At the PET-OMAD-S (machine-learned potential) level, InGa$_3$AsSb$_3$ [Pmm2, #25] shows an atomic volume of 28.4 Å3/atom.